With PBEsol, we obtain for MgFeCl6 in R-3 (no spin) a near-Fermi-level density of states (DOS, window half-width ≈ 0.4 eV) of 0.878 states/eV per atom and a total energy with respect to the ferromagnetically initialised solution of 368.8 meV per Fe atom.
Calculations on CoFe3Ir4Sr8 in R3m with r2SCAN yield a near-Fermi-level density of states (DOS, window half-width ≈ 0.4 eV) of 0.639 states/eV per atom, a spin polarization around the Fermi energy of -30.66 % and a largest on-site spin moment of 2.747 Bohr magnetons.
Calculations on TaW3S7Te in P3m1 with OFR2 yield a near-Fermi-level density of states (DOS, window half-width ≈ 0.4 eV) of 0.211 states/eV per atom.
Calculations on Ni4Co3IrGe4 in P3m1 with PBEsol yield a near-Fermi-level density of states (DOS, window half-width ≈ 0.4 eV) of 0.790 states/eV per atom, a spin polarization around the Fermi energy of -5.47 % and a largest on-site spin moment of 0.395 Bohr magnetons.